First-principles data

tetragonal CuPt4 (I4/m, No. 87), under biaxial strain of -1.6% in the (001) plane by DFT-r2SCAN -> DOS within ~0.2 eV of E_F 1.163 states/eV per atom, energy relative to the unstrained structure 4.384 meV/atom, mean in-plane stress σ_∥ (positive = tensile) -3.349 GPa
tetragonal PbCaF4 (I41/amd, No. 141) by DFT-PBEsol -> second-order elastic constant C13 51.78 GPa, second-order elastic constant C33 126.8 GPa, second-order elastic constant C44 25.38 GPa, ν_H 0.335, v_L (polycrystal) 4.501 km/s, polycrystalline transverse sound velocity 2.242 km/s
LiTiNO (P-6m2) by DFT-PBEsol (remark: doubtful) -> mean electronic dielectric constant ε_∞ 7.752, direction-averaged n(0) 2.784
B2 RhY (Pm-3m, No. 221) by DFT (LDA) -> calculated VBM–CBM gap 0.0 eV
MoWSe6 (P4/n) by DFT-PBEsol (remark: doubtful: it relaxed to a cell whose proportions differ from the given one's by over 8%) -> conduction-band effective mass 0.31 m0
In3AlGa2P5Bi (Cm) by DFT-r2SCAN (remark: doubtful: the gap is so narrow that the bands may be inverted) -> conduction-band effective mass 0.07 m0
rhombohedral ZnAu (R-3m, No. 166), superlattice with a 1 + 1 repeat by optB88-vdW -> DOS within ~0.4 eV of E_F 0.305 states/eV per atom
tetragonal Ge5Si3 (P-4m2, No. 115) by GFN1-xTB (tight binding) -> average volume per atom 23 Å^3/atom
rhombohedral GaAlN2 (R-3m, No. 166), +1.6% [11-20] uniaxial strain by DFT-HSE06 -> calculated VBM–CBM gap 3.5 eV
BaSrSb (P4/nmm) by PET-OMat-S (machine-learned potential) (remark: without LO-TO splitting) -> maximum zone-center phonon frequency (no LO-TO splitting) 132 cm^-1
monoclinic Cs3RbCu2P2 (Pm, No. 6) by DD-RSH-CAM -> calculated VBM–CBM gap 2.0 eV
monoclinic NbV3O10 (Pm, No. 6) by HSE06+D3(BJ) -> E_form -2.3 eV per atom
triclinic Ag2HgPbS2TeSe (P1, No. 1) by BLYP -> DOS within ~0.2 eV of E_F 0.224 states/eV per atom
TiSnTe4 (P3m1) by DFT (LDA) -> DOS within ~0.2 eV of E_F 0.604 states/eV per atom
monoclinic W2SeS2Te (Cm, No. 8), +1% [001] uniaxial strain by r2SCAN+rVV10 -> lattice constant a 27.15 Å, b 3.280 Å, lattice constant c 5.721 Å, mass density 8.476 g cm⁻³, mean distance to the closest neighbouring atom 2.482 Å, minimum distance from W to its nearest neighbors 2.394 Å
orthorhombic Bi2ZrO5 (Cmc21, No. 36), in the Bi2TiO5 lattice by DFT-HSE06 -> calculated E_g^dir 3.803 eV